Simulation summary

Crystal & Space group & Case & Functional & Remark & Result \\
\hline
ZnSnO3 (zinc tin trioxide) & R-3c, no. 167 & n-type carriers & r²SCAN with spin–orbit coupling & - & thermoelectric power at 900 K and a carrier density of 1e+18 cm⁻³ -440 uV/K; thermoelectric power at 900 K and a carrier density of 1e+19 cm⁻³ -248 uV/K; thermoelectric power at 900 K and a carrier density of 1e+20 cm⁻³ -92 uV/K \\
CrSbS3 & Pnma & at 300 K & r²SCAN+rVV10 & - & phonon thermal conductivity along the a axis 2.1 W/(m K); κ_L,b 8.4 W/(m K); lattice thermal conductivity κ_l in the c direction 1.7 W/(m K) \\
Ag2HgSnTe2Se2 & Fmm2, no. 42 & - & r²SCAN with spin–orbit coupling & The undoped crystal's own electrons and holes change the coefficient by 10 μV/K or more up to 10¹⁹ per cm³ at 300 K, up to 10²⁰ at 600 K and up to 10²⁰ at 900 K, and the second set's often at heavier doping and lower temperature too. Those values, of which some even have their sign reversed, hang on the overlap, and on giving electrons and holes the same relaxation time. r2SCAN can close a real gap. HSE06 gives these bands a gap of 0.12 eV & Seebeck coefficient along c at zero doping and T = 300 K -70 uV/K; Seebeck coefficient along c at zero doping and T = 600 K -72 uV/K; Seebeck coefficient along c at zero doping and T = 900 K -81 uV/K \\
MgTe2O5 & Pbcn, no. 60 & - & DFT-HSE06 & - & clamped-ion dielectric permittivity ε(∞) 3.95; refraction index 1.99; n_max − n_min 0.116; reflectance R (hν < E_g) 0.109; electronic dipole polarizability 13.8 Å³ per formula unit \\